First-principles data

monoclinic hafnium oxide, complex of W substituting for Hf and the H interstitial (W_Hf–H_i) by HSE06 (remark: shallow levels aren't counted) => upper limit of the stable charge-state range 3 e
wurtzite gallium nitride, complex of B substituting for Ga and F substituting for N (B_Ga–F_N) by HSE06 (remark: shallow levels aren't counted) => upper limit of the stable charge-state range 2 e, most negative thermodynamically stable charge state 0 e
α-Al2O3 in R-3c, N on O's site next to Zn on Al's site by HSE06 (remark: N_O–Zn_Al(+4) may not be converged; shallow levels aren't counted) => upper limit of the stable charge-state range 4 e